With r²SCAN, we obtain for Sc3CSF (P21/m) a F 2p electron count per atom (filled states) of 5.6 and a centroid of the occupied F 2p PDOS (EF = 0) of -8.49 eV.
Calculations on Rh2MgBa3O9 (P63/mmc) with r²SCAN yield a Ba 5p electron count per atom (filled states) of 5.9, a centroid of the occupied Ba 5p PDOS (EF = 0) of -11.36 eV, a Rh 4d electron count per atom (filled states) of 6.7, a centroid of the occupied Rh 4d PDOS (EF = 0) of -4.44 eV, an O 2p electron count per atom (filled states) of 5.1 and a centroid of the occupied O 2p PDOS (EF = 0) of -3.04 eV.
With r²SCAN+rVV10, we obtain for Ba2C2At (C2/c) a Ba 5p electron count per atom (filled states) of 5.9, a centroid of the occupied Ba 5p PDOS (EF = 0) of -14.31 eV, a C 2p electron count per atom (filled states) of 3.4, a centroid of the occupied C 2p PDOS (EF = 0) of -4.39 eV, an At 6p electron count per atom (filled states) of 5.7 and a centroid of the occupied At 6p PDOS (EF = 0) of -4.62 eV.
With r²SCAN+rVV10, we obtain for AgK2I3 (Pnma) a K 3p electron count per atom (filled states) of 6.0, an occupied K 3p band center relative to the valence band maximum of -13.03 eV, an Ag 4d electron count per atom (filled states) of 10, an occupied Ag 4d band center relative to the valence band maximum of -2.61 eV, an I 5p electron count per atom (filled states) of 5.6 and an occupied I 5p band center relative to the valence band maximum of -1.44 eV.
Calculations on Cs2NbI4F2 (I4/mmm) with r²SCAN+rVV10 yield a F 2p electron count per atom (filled states) of 5.5 and an occupied F 2p band center relative to the valence band maximum of -5.61 eV.
With r²SCAN, we obtain for InIr4Sr2Sb3 (P-4m2) a Sb 5s electron count per atom (filled states) of 1.6, a centroid of the occupied Sb 5s PDOS (EF = 0) of -10.45 eV, a Sb 5p electron count per atom (filled states) of 3.5 and a centroid of the occupied Sb 5p PDOS (EF = 0) of -4.27 eV.
Calculations on VHfSi (I4/mmm) with r²SCAN yield a Hf 5d electron count per atom (filled states) of 3.2, a centroid of the occupied Hf 5d PDOS (EF = 0) of -2.11 eV, a V 3d electron count per atom (filled states) of 4.0, a centroid of the occupied V 3d PDOS (EF = 0) of -1.61 eV, a Si 3p electron count per atom (filled states) of 3.1 and a centroid of the occupied Si 3p PDOS (EF = 0) of -3.15 eV.
With r²SCAN+rVV10, we obtain for C10H10FNO3S (P-1) a N 2p electron count per atom (filled states) of 3.6, an occupied N 2p band center relative to the valence band maximum of -5.68 eV, a S 3p electron count per atom (filled states) of 2.7, an occupied S 3p band center relative to the valence band maximum of -4.46 eV, a F 2p electron count per atom (filled states) of 5.3 and an occupied F 2p band center relative to the valence band maximum of -6.20 eV.
With r²SCAN, we obtain for La5Si2B8 (P4/mbm) a B 2p electron count per atom (filled states) of 2.3 and a centroid of the occupied B 2p PDOS (EF = 0) of -4.27 eV.
Calculations on BeCs2Br4 (P21/m) with r²SCAN+rVV10 yield a Cs 5p electron count per atom (filled states) of 6.0, an occupied Cs 5p band center relative to the valence band maximum of -6.64 eV, a Br 4p electron count per atom (filled states) of 5.5 and an occupied Br 4p band center relative to the valence band maximum of -1.22 eV.
With r²SCAN, we obtain for Pt4Hf3 (R-3) a Hf 5d electron count per atom (filled states) of 2.9, a centroid of the occupied Hf 5d PDOS (EF = 0) of -3.36 eV, a Pt 5d electron count per atom (filled states) of 8.9 and a centroid of the occupied Pt 5d PDOS (EF = 0) of -4.00 eV.
Calculations on YbLu2Po4 (P2/m) with r²SCAN+rVV10 yield a Lu 4f electron count per atom (filled states) of 14, a centroid of the occupied Lu 4f PDOS (EF = 0) of -6.19 eV, a Po 6p electron count per atom (filled states) of 4.5 and a centroid of the occupied Po 6p PDOS (EF = 0) of -3.05 eV.
Calculations on RaMn(CO3)F2 (P63/m) with r²SCAN+U yield a F 2p electron count per atom (filled states) of 5.8 and an occupied F 2p band center relative to the valence band maximum of -3.82 eV.
Calculations on C15H13FN2O (C2) with r²SCAN+rVV10 yield a N 2p electron count per atom (filled states) of 3.8, an occupied N 2p band center relative to the valence band maximum of -4.07 eV, a F 2p electron count per atom (filled states) of 5.3 and an occupied F 2p band center relative to the valence band maximum of -5.68 eV.
With r²SCAN+rVV10, we obtain for C24H34N2O10 (P-1) a C 2p electron count per atom (filled states) of 2.7, an occupied C 2p band center relative to the valence band maximum of -5.12 eV, a H 1s electron count per atom (filled states) of 0.6, an occupied H 1s band center relative to the valence band maximum of -5.50 eV, an O 2p electron count per atom (filled states) of 4.7 and an occupied O 2p band center relative to the valence band maximum of -3.66 eV.
With r²SCAN, we obtain for KBaGdMo3O12 (C2) a K 3p electron count per atom (filled states) of 6.0, an occupied K 3p band center relative to the valence band maximum of -10.46 eV, a Ba 5p electron count per atom (filled states) of 5.9, an occupied Ba 5p band center relative to the valence band maximum of -9.81 eV, a Gd 5d electron count per atom (filled states) of 1.1 and an occupied Gd 5d band center relative to the valence band maximum of -2.85 eV.